First-principles data

- initially bare monoclinic HfO2(-111), after replacing 3.1 O per nm² by S, reaction O(surface) + 1/2 S2(g) → S(surface) + 1/2 O2(g), 1.31 nm² cell: rev-vdW-DF2//r2SCAN+rVV10 (remark: not checked against measurements) mean energy of reaction for building up this coverage from zero 1.60 eV